{"formula": "CoIn5Sc", "sg": "No. 123", "case": "copper-on-cobalt substitution (Cu_Co), 1 out of 4", "xc": "r2SCAN", "remark": "doubtful", "energy of substitution [eV]": 0.18}
{"formula": "AuCuTeSe3", "sg": "P21/m", "case": "Nb substituting for Te, 1 in 4", "xc": "optB88-vdW", "remark": "doubtful: it includes the strain energy of another functional's geometry", "energy of substitution [eV]": 1.68}
{"formula": "Au3Cu4Mn", "sg": "No. 51", "case": "iron-on-manganese substitution (Fe_Mn), 1 out of 4", "xc": "r2SCAN", "energy of substitution [eV]": 0.93}
{"formula": "BiInMg2", "sg": "No. 123", "case": "arsenic-on-bismuth substitution (As_Bi), 1 out of 8", "xc": "PBEsol", "energy of substitution [eV]": -0.17}